Computed values

zinc-blende Si0.5Ge0.5 in F-43m, complex of O at an interstitial site and H at an interstitial site, ordered alloy, total magnetic moment 1 μB for q = 0 and 0 μB for q = -1
functional: r²SCAN + one-dimensional multiphonon theory with HSE06 coupling
remark: one charge is never the lowest (negative U); from an extrapolated curve; near or past the s-wave limit, so it only shows fast capture; such values missed their lab check badly, and real capture can be far faster
hole capture cross section by direct multiphonon emission at 300 K for the defect in charge state -1: 3.4e-13 cm²

lone Rh adatom at a step of Au(100) whose edge runs along a close-packed row
functional: GGA-PBEsol
remark: the same calculation in r2SCAN+rVV10 missed its lab check on barriers; a lower route may have been missed; the adatom is metastable, as it's lower once it enters or rearranges the surface; functionals disagree on its spin
energy barrier for adatom hops across the upper terrace: 1.308 eV
energy barrier for hops parallel to the step, at its lower edge: 0.721 eV
step-descent barrier by hopping, from the upper step edge: 1.630 eV
Schwoebel barrier for hopping over the step edge (descent saddle less terrace saddle): 0.259 eV
step-down diffusion barrier via atomic exchange, relative to the upper-edge site: 0.441 eV
ΔE_ES for the exchange mechanism, E_TS(descent) − E_TS(terrace): -0.930 eV